DFT-r2SCAN run on PtCu5Al (R3m) finished: formation energy from the elements = -0.07 eV atom⁻¹